HSE06 hybrid DFT run on Hf5AlSn2 [C2/c], Va_Al^{0} center, 32-site supercell, all Δμ = 0 relative to the elemental phases (remark: doubtful: it includes the strain energy of another functional's geometry) finished: formation energy = 3.9 eV
MACE-MPA-0 (machine-learned potential) run on Cu8In3Sn [Cm], Va_In^{0} center (next to 12 Cu and 4 In), 36-site supercell, all Δμ = 0 relative to the elemental phases finished: formation energy = 0.5 eV
MACE-MPA-0 (machine-learned potential) run on MgCdSe2 [P3m1], neutral Se vacancy (site 6 of 6), 48-atom cell, from the pure elements finished: formation energy = 4.5 eV
r²SCAN+D3(BJ) run on rubidium tellurate [I4/mmm], H_i^{0} center, 35-site supercell, all Δμ = 0 relative to the elemental phases finished: formation energy = 0.2 eV
HSE06 hybrid DFT run on Sr2IrPt3Al4 [P-4m2], Va_Pt^{0} center (4-fold site), 30-site supercell, all Δμ = 0 relative to the elemental phases (remark: doubtful: it includes the strain energy of another functional's geometry) finished: formation energy = 2.7 eV
GAM run on Fe6PdNi5 [Cmmm], O_i^{0} center, 36-site supercell, all Δμ = 0 relative to the elemental phases (remark: doubtful: it includes the strain energy of another functional's geometry) finished: formation energy = 2.2 eV
r2SCAN meta-GGA run on LaN2 [I4/mmm], neutral La vacancy, 24-atom cell, La-rich finished: formation energy = 5.0 eV
HSE06 hybrid DFT run on CaLa2CSn [P4/mmm], La_i^{0} center, 30-site supercell, all Δμ = 0 relative to the elemental phases (remark: doubtful: it includes the strain energy of another functional's geometry) finished: formation energy = 4.1 eV